Calculated properties

Crystal	System	Functional	Remark	Projection of the CBM state onto V [%]	Spin splitting at the bottom of the conduction band (E_minority − E_majority) [eV]
Si3Ge (P-4m2) with V on 2.08% of the Si sites (7.5×10²⁰ cm⁻³)	ordered alloy, periodic array of neutral dopants, site beside 2 Si and 2 Ge, at the undoped r2SCAN lattice, site symmetry mm2, no spin-orbit coupling	TASK on r²SCAN geometries	not checked against measurements; another form is close in energy, and other methods may prefer it	1.3	0.008